Computed values

Calculations on rhombohedral ordered InP0.25As0.5Sb0.25 (R3m, no. 160) with PBEsol yield a formation energy of -0.14 eV per atom.
Calculations on C11b HfPd2 with PBEsol yield a formation energy of -0.80 eV per atom.
With SevenNet-0 (machine-learned potential), we obtain for cubic ordered Ta0.75Nb0.25CoSi (P-43m, no. 215) a formation energy of -0.52 eV per atom.
Calculations on LaLu5Bi2O6 (Cm) with MACE-MPA-0 (machine-learned potential) (remark: doubtful: it relaxed to a cell whose proportions differ from the given one's by over 8%) yield a formation energy of -2.90 eV per atom.
Calculations on monoclinic CsRbCdMg2O4 (Cm, no. 8) with MACE-MPA-0+D3(BJ) (machine-learned potential) yield a formation energy of -1.92 eV per atom.
With PBEsol, we obtain for orthorhombic ordered W0.75Mo0.25 (Pmm2, no. 25) a formation energy of 0.09 eV per atom.
With PET-OMAD-S (machine-learned potential), we obtain for WMoRuPt (Pmmm) a formation energy of -0.17 eV per atom.
Calculations on trigonal hafnium vanadium phosphide Hf3VP4 (P3m1, no. 156) with r²SCAN (remark: doubtful) yield a formation energy of -1.26 eV per atom.